First-principles data

Q: What does RS-DDH give for Si substituting for O (6-fold site) in hexagonal La2O3 in P-3m1 (5.56% Si) (remark: doubtful)?
A: The theoretical widest gap near the Fermi level is 1.076 eV.
As measured, undoped La2O3 (P-3m1) has a band gap of 6.0 eV.

Task: estimate the r2SCAN result for the point defect Ag_Rh in YRuRh₂C in Cmmm (1 in 12).
Answer: substitution energy 1.62 eV

Q: What does PBEsol give for the point defect Ta_Nb (next to 12 Co, 1 Nb and 3 Pt) in Nb₃Co₈Pt in P3m1 (1 in 9) (remark: not the ground state)?
A: The substitution energy is -0.19 eV.

Q: What does PBEsol give for the point defect Liᵢ (q = 0) in caesium hydride (CsH) in P6̄m2 (36-atom cell, Cs-rich) (remark: doubtful)?
A: The formation energy is 0.90 eV.

Task: estimate the r2SCAN+rVV10 result for a sheet of Hf3Te2 in I4/mmm (1 layer).
Answer: theoretical band gap 0.00 eV

Task: estimate the HSE06 result for a Mn₂IrN(112̄0) slab in P6̄m2 (11.9 Å film) (remark: doubtful: it includes the strain energy of another functional's geometry).
Answer: surface energy -3.91 J/m2

Q: What does HSE06 give for a neutral Cu-on-Te antisite in Cu2ZnSiSe3Te in Cm (32-atom cell) (remark: doubtful: the run may have ended in a false, metastable or unconverged electronic or spin state)?
A: The theoretical widest gap near the Fermi level is 0.305 eV, the theoretical gap between filled and empty levels is 0.000 eV, the net spin moment of the cell is 0.000 μB and the largest spin moment on one atom is 0.000 μB.

Q: What does r2SCAN+D3(BJ) give for RuPt₅ in P4/mmm?
A: The formation energy is -0.01 eV/atom.